First-principles data

| Crystal | Space group | Method | Result |
|---|---|---|---|
| tetragonal ZrTaN | P4/nmm, No. 129 | r²SCAN | V/N 14.5 Å3/atom |
| Ca2NCl | R-3m | r2SCAN+rVV10 | magnetization M 0.00 Bohr magnetons per atom |